Simulation summary

| Compound | Symmetry | Case | Theory | Remark | Result |
|---|---|---|---|---|---|
| non-crystalline In-Zn oxide of metal composition In:Zn = 1:1 | - | O atom (bonded to 2 In and 2 Zn; 2.87 Å from the defect) at an O vacancy (charge +2; the missing O was bonded to 2 In and 2 Zn; nearest metals Zn at 2.1 Å, Zn at 2.2 Å, In at 2.3 Å, In at 2.8 Å and In at 3.3 Å) | HSE06 on r²SCAN geometries | such values missed their lab check; a learned potential made the glass | C_Q(¹⁷O) 2.42 MHz |
| non-crystalline Ga-Zn oxide of metal composition Ga:Zn = 1:1 | - | O atom (bonded to 2 Ga and 2 Zn at 1.92 to 2.08 Å), melt-quench model no. 3, without defects | r2SCAN | such values missed their lab check; a learned potential made the glass | C_Q(¹⁷O) 3.00 MHz; asymmetry η_Q of the quadrupole coupling tensor 0.33 |
| Co(CO)3(NO) on Co/Si-terminated CoSi2(110) | - | - | detailed balance with unit sticking on RPBE//rev-vdW-DF2 | the same calculation in rev-vdW-DF2 missed its lab check on binding energies; a bond is so stretched that an adsorbate may be little more than its pieces; a ligand is bound by another atom than usual | desorption rate constant at 200 °C, log10(k/s⁻¹) 9.9; desorption rate constant at 300 °C, log10(k/s⁻¹) 11.5; desorption rate constant at 400 °C, log10(k/s⁻¹) 12.5 |
| amorphous 4:1:1 indium-gallium-zinc oxide | - | O atom (bonded to 1 In, 1 Ga and 1 Zn; 3.75 Å from the defect) at an O vacancy (charge +2; the missing O was bonded to 2 In, 1 Ga and 1 Zn; nearest metals Zn at 2.2 Å, Ga at 2.3 Å, In at 2.5 Å, In at 2.5 Å and Ga at 3.2 Å) | HSE06 on r²SCAN geometries | such values missed their lab check; a learned potential made the glass; includes a lasting rearrangement of the glass | C_Q(¹⁷O) 5.31 MHz |
| Cl2 adsorbed on Si(111), with one Cl on each top Si atom | - | coverage 0.87 per nm², intact | HSE06-D3//r²SCAN+rVV10 | not checked against measurements | binding energy to the surface (negative if bound) -0.19 eV |
| Al (aluminium) | Fm-3m | S_i diffusion, exposed to H2S and H2 at 1 bar each, extrapolated from infinite dilution, ignoring compound formation | RPBE + harmonic transition-state theory on rescaled r²SCAN geometries and vibrations | not checked against measurements; the barrier differs much at the rougher settings that chose the path | base-10 logarithm of the permeability in atoms per meter per second at 100 °C -14.4; base-10 logarithm of the permeability in atoms per meter per second at 400 °C 1.0; base-10 logarithm of the permeability in atoms per meter per second at 800 °C 8.2 |
| m-zirconium(IV) oxide | - | substitutional As impurity at the O site, at the O site with 3 Zr neighbors (average distance 2.09 Å), spin moment 1 μB in the +2 charge state and 0 μB in the +1 charge state | DD-r²SCAN | it has rearranged away from the named sites; one charge is never the lowest (negative U); such values missed their lab check | vertical PL energy, conduction band electron captured by the defect at q = +2 1.96 eV; optical ionization energy (vertical) for electron detrapping from charge +1 3.98 eV |
| protolytic elimination of CH4 from SiH(CH3)(OCH3)2 + CH3OH to form SiH(OCH3)3 in the gas phase | - | - | ωB97M-V//ωB97X-D3(BJ) | - | ΔH_r(T = 298 K) -114.7 kJ/mol; Gibbs free energy change for the reaction at 100 °C and 1 bar -105.3 kJ/mol; Gibbs free energy change for the reaction at 200 °C and 1 bar -101.9 kJ/mol; Gibbs free energy change for the reaction at 300 °C and 1 bar -98.3 kJ/mol; Gibbs free energy change for the reaction at 400 °C and 1 bar -94.6 kJ/mol |